DFT results

With r²SCAN+rVV10 on rescaled rev-vdW-DF2 geometries, we obtain for N migration toward the surface in the Si/Ti-terminated C54-TiSi2(131) slab (axes a < b < c, 1.4 N atoms/nm², from its most stable site 2.15 to 4.3 Å deep to that up to 2.15 Å deep) (remark: not checked against measurements; not the effective barrier, as the route passes a lower minimum that would trap the atom) a saddle-point energy relative to the initial site, ZPE not included of 0.83 eV. With RPBE on rescaled rev-vdW-DF2 geometries, we obtain for inward transport of atomic fluorine at the TaSi2 (10-12) facet terminated by silicon (the most weakly bound atom of an adsorbed layer of 9.8 F atoms/nm² (10 per cell), with the others left on the surface, from its most stable site up to 2.15 Å deep to that 2.15 to 4.3 Å deep) (remark: not checked against measurements; the layer reconstructs the surface, and other reconstructions may be lower; metastable, as a structure with a displaced host atom lies over 1 eV lower; the saddle leads to a state with a displaced host atom; not the effective barrier, as the route passes a lower minimum that would trap the atom) a saddle-point energy relative to the initial site, ZPE not included of 0.90 eV. With rev-vdW-DF2, we obtain for diffusion of subsurface B toward the Co/Si-terminated CoSi2(110) surface (1.2 B atoms/nm², from its most stable site 2.15 to 4.3 Å deep to that up to 2.15 Å deep) (remark: not checked against measurements; a lower route may have been missed; the saddle leads to a state with a displaced host atom; not the effective barrier, as the route passes a lower minimum that would trap the atom) a saddle-point energy relative to the initial site, ZPE not included of 0.83 eV.